Simulation summary

We ran r2SCAN on Rh5IrSe8 in P2 and found that its net magnetic moment μ is 0.00 μB per atom.
We ran r2SCAN+rVV10 on monoclinic MoWZrO8 in P21, no. 4 and found that its net magnetic moment μ is 0.00 μB per atom.
When tetragonal Pt5Ni4 in I4/mmm, no. 139 is calculated with r2SCAN, the net magnetic moment μ is 0.61 μB per atom.
When trigonal Fe12NaAs6 in P-31m, no. 162 is calculated with r2SCAN, the net magnetic moment μ is 1.61 μB per atom.
When monoclinic AlInMgSiO6 in P21, no. 4 is calculated with r2SCAN, the net magnetic moment μ is 0.00 μB per atom.
When triclinic Sb2Si2As8Te3Se3 in P1, no. 1 is calculated with r2SCAN+rVV10, the net magnetic moment μ is 0.00 μB per atom.
When Pr2Ti3O8Cl2 in Pbcn is calculated with r2SCAN (remark: 4f moments left out), the net magnetic moment μ is 0.00 μB per atom.
When orthorhombic NiP in Cmc21, no. 36 is calculated with r2SCAN, the net magnetic moment μ is 0.00 μB per atom.